Calculated properties

An ultrathin sheet of niobium cobalt telluride NbCoTe₂ (P2₁/c) (1 ML) was studied in DFT (PBE), where its work function equals 4.4 eV.